DFT results

Q: What does HSE06 on r²SCAN+rVV10 geometries give for a t-HfO₂ (001) slab in vacuum (P42/nmc, 6 cation layers) (1 oxygen per 25 Å² of each face exchanged for 2 fluorine apiece, indices for lattice parameters 3.6, 3.6 and 5.2 Å) (remark: not checked against measurements)?
A: The energy of the crystal that it was cut from relative to the bulk monoclinic (P21/c) phase is 154.7 meV per cation.

Q: What does r²SCAN+rVV10 give for the reaction MoCl5 → MoCl4* + Cl* at a full inhibitor layer of acetone (bound by acetone → C3H5O* + ½ H2; 4.6 per nm²) on bare Mo(110) surface (A = 1.54 nm² per cell) (remark: not checked against measurements; the inhibitors move aside, over an unknown barrier)?
A: The reaction energy (from the separated reactants to the adsorbed products) is -1.82 eV.

Q: What does r²SCAN+rVV10 give for a CuInP2S6-type monolayer of CuInP2S6 (at -4% biaxial strain, uniform polarization reversal at fixed lattice, starting with the dipole pointing up, s is the path length over all atoms) (remark: not checked against measurements)?
A: The height of the mobile cation above the layer's middle at s = 0.24 Å is 1.10 Å, the height of the mobile cation above the layer's middle at s = 0.47 Å is 0.88 Å, the height of the mobile cation above the layer's middle at s = 0.71 Å is 0.66 Å, the height of the mobile cation above the layer's middle at s = 0.94 Å is 0.44 Å, the height of the mobile cation above the layer's middle at s = 1.17 Å is 0.23 Å and the height of the mobile cation above the layer's middle at s = 1.42 Å is 0.00 Å.

Task: estimate the ωB97X-D3(BJ) result for gaseous SbH2(SiH3)⁻ (doublet, anion of: dihydrido(silyl)antimony) (remark: the ion is at best metastable).
Answer: Hirshfeld charge on the Sb atom -0.26 e, Hirshfeld charge on each lone H on the central Sb -0.09 e, Hirshfeld charge on the silyl ligand -0.55 e, Hirshfeld spin population on the Sb atom 0.47, Hirshfeld spin population on each lone H on the central Sb 0.01 and Hirshfeld spin population on the silyl ligand 0.51